First-principles data

[RPBE ΔSCF on r2SCAN+rVV10 geometries] bare NiSi(010), in the setting Pnma, whose b is the shortest axis, surface Ni atom (bonded to 4 Si, and to 2 C of the adsorbate; 0.2 Å above the adsorbate-free surface's top heavy atom) beside adsorbed MgCp2 (with a ligand detached from its metal), coverage 0.89 per nm² (remark: its lab check passed, but had no case like this; the thin slab distorts; the surface is metastable, as it has a lower form; partly dissociated, with a bond stretched by over 18%; at best metastable, as a reacted form is lower): Ni 2p3/2 chemical shift referenced to the substrate's own Ni 2p3/2 line = -0.67 eV